{"formula": "Ti2NbSn intermetallic", "sg": "Cmcm, no. 63", "xc": "r2SCAN+SOC", "density of states within about 0.2 eV of the Fermi level [states/eV per atom]": 0.847}
{"formula": "manganese nickel oxide (MnNi2O6)", "sg": "P-31m, no. 162", "xc": "r2SCAN+rVV10", "remark": "doubtful", "hole mass (harmonic mean over directions) [m_e]": 3.196}